Simulation summary

elementary step CH3C(O)CHC(CH2)O* + * → CH2C(O)CHC(CH2)O* + H* on Ru(0001) by rev-vdW-DF2 → dTS(C-H), breaking bond 1.44 Å, TS imaginary mode frequency with a frozen slab (absolute value) 803 cm^-1, q_Bader(ads) at the TS -1.03 e, ZPE(TS) − ZPE(reactant state) -0.12 eV